DFT results

At the LAK on r2SCAN geometries level, an O vacancy (charge +1; the missing O was bonded to 2 Ga and 1 Zn; nearest metals Ga at 1.9 Å, Zn at 2.2 Å, Ga at 2.7 Å, Ga at 3.1 Å and Ga at 3.3 Å) in amorphous gallium zinc oxide with an atomic Ga:Zn ratio of 2:1 (remark: not checked against measurements; a learned potential made the glass; this form is never the stable one in HSE06) shows a standard deviation σ of the entire In, Ga and H hyperfine pattern in ESR of 119.5 mT, a standard deviation of the full EPR spectrum due to In, Ga and H hyperfine splittings excluding the largest-contributing nucleus of 2.3 mT and a participation ratio P of the spin distribution (~170-atom cell, whole cell = 1) of 0.028.

At the LAK on r2SCAN geometries level, an O vacancy holding one H (charge 0; as H on metal; the missing O was bonded to 4 Zn; nearest metals Zn at 1.9 Å, Zn at 2.0 Å, Zn at 2.1 Å, Zn at 2.4 Å and Zn at 3.6 Å) in amorphous Ga-Zn oxide (Ga:Zn = 1:5) (remark: not checked against measurements; a learned potential made the glass; this form is never the stable one in HSE06) shows a standard deviation σ of the entire In, Ga and H hyperfine pattern in ESR of 1.5 mT, a standard deviation of the full EPR spectrum due to In, Ga and H hyperfine splittings excluding the largest-contributing nucleus of 0.4 mT and a participation ratio P of the spin distribution (~150-atom cell, whole cell = 1) of 0.050.